Simulation summary

monoclinic SrSb2(010) slab in P21/m, #11, 10.8 Å thick film; r2SCAN; E_surf 0.61 J m⁻²
CrP2 in C2/m, (100) surface, 17.6 Å film; HSE06 (remark: doubtful: it includes the strain energy of another functional's geometry); E_surf 1.74 J m⁻²
tetragonal Mg2Rh2Zn(101) slab in P4/mbm, #127, 13.2 Å thick film; HSE12s (remark: doubtful: it includes the strain energy of another functional's geometry); E_surf 1.66 J m⁻²
Cu5Al4 in I4/mmm, (110) surface, 5.6 Å film; PET-MAD-S 1.6 (machine-learned potential); E_surf 1.43 J m⁻²
orthorhombic Pd6Cu5Ge(010) slab in Cmmm, #65, 6.3 Å thick film; HSE06 (remark: doubtful: it includes the strain energy of another functional's geometry); E_surf 1.39 J m⁻²
tetragonal LaCu2SnSb(110) slab in P4/nmm, #129, 6.6 Å thick film; MACE-MPA-0 (machine-learned potential) (remark: doubtful: the cells may differ in a second way, such as a distortion that only some of them made, so their differences needn't come from the stated change); E_surf 0.78 J m⁻²
tetragonal KAgC2(110) slab in P4/mmm, #123, 14.9 Å thick film; PBEsol; E_surf 0.15 J m⁻²
TiAu2 in I4/mmm, (101) surface, 6.3 Å film; HSE06 (remark: doubtful: it includes the strain energy of another functional's geometry); E_surf 1.84 J m⁻²